In2BiP (space group I-42d), (110) surface by r²SCAN+rVV10 => ionization potential 4.79 eV